Compound	Space group	Case	Theory	Result
Cs4Ni2O5	C2/c	-	r²SCAN	net magnetic moment 0.00 μB per atom
tetragonal TlScF4	P4/mmm, #123	+2% [001] uniaxial strain	WC	theoretical smallest direct gap 4.433 eV